First-principles data

C_Si + F near the 4H-SiC/SiO2 interface (polar faces), 0.8 Å into the 4H-SiC from interface 1, the Si face, (0001), of 4H-SiC against SiO2 by HSE06 (remark: one site in one model; includes a wider rearrangement of the stack; not checked against measurements) => binding energy of F (positive for bound) referenced to the F interstitial 7.3 Å deep in 4H-SiC, EF at the valence-band maximum of 4H-SiC 5.18 eV